Calculated properties

optB88-vdW gives pyrite-type SnO$_2$ (external pressure of 8 GPa) a CBM effective mass of 0.10 m_e. Experiment gives SnO2 (P42/mnm) at ambient pressure an electron mass of 0.3 m_e (density-of-states). HSE06@PBE gives ordered BaSe$_{0.75}$S$_{1.25}$ (space group P1) a calculated minimum direct band gap of 2.175 eV. vdW-DF predicts that GeGa4Te7 (space group P-3m1) has a density of states within about 0.4 eV of the Fermi energy of 0.478 states/eV per atom. PET-OMAD-S (machine-learned potential) gives Hf2MoN3 (space group P-3m1) (+1.2% biaxial strain in the (0001) plane) an elastic strain energy of 4.941 meV per atom and a ⟨σ$_∥$⟩ (tension positive) of 5.914 GPa. GGA-PBE gives MnAl4Sn (space group C2221) a magnetization M of 0.00 μB/atom. GGA-PBE gives MnFePtNi (space group Pmmm) (+1.5% uniaxial strain along [100]) an a of 3.713 Å, a length of lattice vector b of 3.747 Å, a length of lattice vector c of 3.773 Å, a ρ of 11.53 g cm⁻³, a mean nearest-neighbour (NN) spacing of 2.638 Å and a shortest center-to-vertex distance in the Fe coordination polyhedron of 2.638 Å. rev-vdW-DF2 gives MoRu$_9$ (space group P$\bar{6}$m2) a density of states within about 0.2 eV of the Fermi energy of 0.869 states/eV per atom. GGA-PBE predicts that ZrTi3Si4 (space group Pm) has a cell volume per atom of 15.7 A^3/atom. r²SCAN gives SrAl$_2$SnO$_6$ (space group I$\bar{4}$2m) (external pressure of 6 GPa) an a of 5.208 Å, a length of lattice vector c of 7.379 Å, a ρ of 5.912 g cm⁻³, a mean nearest-neighbour (NN) spacing of 1.965 Å, a shortest center-to-vertex distance in the O coordination polyhedron of 1.845 Å and a longest O bond length in the first coordination shell of 2.091 Å. HSE06@PBE predicts that Zn$_2$HfSnO$_6$ (space group R3) (+1.5% shear deformation between [0001] and [11$\bar{2}$0]) (remark: doubtful: the step to a band edge, which was taken from another method's bands, may not hold here) has a calculated band gap E$_g$ of 4.27 eV. GGA-PBE gives NbZrAlN$_3$ (space group I4mm) a density of states within about 0.4 eV of the Fermi energy of 0.282 states/eV per atom. PBE0 gives In$_2$GaPSb$_2$ (space group I$\bar{4}$m2) (+1% [001] uniaxial strain) a calculated band gap E$_g$ of 0.96 eV. LDA gives Cu2ZnSnO4 (space group P-3m1) (at 8 GPa) (remark: doubtful) a magnetization M of 0.06 μB/atom. LDA gives α-Ta$_5$Si$_3$ (space group I4/mcm) (biaxially strained by +1% in the (001) plane) a density of states within about 0.4 eV of the Fermi energy of 0.367 states/eV per atom, an elastic strain energy of 4.221 meV per atom and a ⟨σ$_∥$⟩ (tension positive) of 4.362 GPa. GGA-PBEsol predicts that PtNi$_3$GeSi$_3$ (space group Pm) has a shortest center-to-vertex distance in the Ni coordination polyhedron of 2.240 Å and a longest Ni bond length in the first coordination shell of 2.808 Å. GGA-PBE gives TaNb$_2$ (space group Fmmm) (biaxially strained by -0.8% in the (001) plane) a longest Nb bond length in the first coordination shell of 2.887 Å and a strain perpendicular to the (001) plane of 1.027 %.